| compound | symmetry | case | theory | result |
|---|---|---|---|---|
| La6PSb5(010) | C2/m | 13.5 Å thick film | r2SCAN | WF 3.71 eV |
| CdCs2MgP2 | P-4m2 | - | r2SCAN | cell parameter a 4.522 Å; lattice constant c 8.682 Å |
| AlNO2Zn2(100) | Cmc2_1 | 9.5 Å thick film | r2SCAN+D3(BJ)-ATM | surface energy σ 1.12 J/m² |
| MnIr5 | Cmmm | (010) surface, 17.0 Å film | HSE06 | magnetization M 0.39 μB/atom |